DFT results

Within GGA-PBEsol, an Ag-on-Ge substitution (AgGe) in MgGePb<sub>2</sub>N<sub>4</sub> (I-4) (sublattice concentration 1/4) is found to have a density of states within about 0.4 eV of the Fermi level of 0.269 states/eV per atom.

Within GGA-PBEsol, a P-on-O substitution (PO) (next to 2 Ir and 1 Ru) in RuIrO<sub>4</sub> (Cmmm) (in-plane biaxial strain of -1.5%, (100)-oriented ({110} in the tetragonal setting), 1 of 16 sites doped) is found to have a density of states within about 0.4 eV of the Fermi level of 0.508 states/eV per atom.

Within optB86b-vdW, a P-on-Se substitution (PSe) (next to 3 Zr) in ZrMoSe<sub>4</sub> (P-6m2) (sublattice concentration 1/16) is found to have a density of states within about 0.4 eV of the Fermi level of 0.242 states/eV per atom.

Within GGA-PBE, a neutral Co-site vacancy (VCo) in Fe<sub>4</sub>Co (I4/m) (25-site supercell) is found to have a density of states within about 0.4 eV of the Fermi level of 0.776 states/eV per atom, a spin polarisation near the Fermi level of -13.55 %, a net spin moment of the cell of 57.37 μB and a largest spin moment on one atom of 2.634 μB.

A neutral Si-site vacancy (VSi) (next to 4 Si) in ordered Sn<sub>0.25</sub>Si<sub>0.75</sub> (R-3m) (32-site supercell) was studied in r2SCAN meta-GGA, where its density of states within about 0.4 eV of the Fermi level equals 0.150 states/eV per atom.

Within LAK, titanium aluminide (Pmmm) is found to have a density of states within about 0.4 eV of the Fermi level of 0.816 states/eV per atom.

HfPtSe<sub>2</sub>Te<sub>2</sub> (P3m1) was studied in DFT-LDA, where its density of states within about 0.4 eV of the Fermi level equals 0.223 states/eV per atom.

Within RPBE, WMoGeSi3 (Cm) is found to have a density of states within about 0.4 eV of the Fermi level of 0.160 states/eV per atom.

Within PBE+D3, a Bi-on-Te substitution (BiTe) (6-fold site) in Bi2Te3-type diindium tritelluride (8.33% Bi-doped) is found to have a density of states within about 0.4 eV of the Fermi level of 0.399 states/eV per atom.

Within GGA-PBE, a neutral Sn vacancy in ZrSnTe (P4/nmm) (24-atom cell) is found to have a density of states within about 0.4 eV of the Fermi level of 0.389 states/eV per atom.

Within GGA-PBE, InGaAsSb (R3m) is found to have a density of states within about 0.4 eV of the Fermi level of 0.113 states/eV per atom.

Within r2SCAN+SOC, neutral Nb on the Hf site (NbHf) in HfNbN<sub>2</sub> (Pmma) (32-site supercell) is found to have a density of states within about 0.4 eV of the Fermi level of 0.366 states/eV per atom.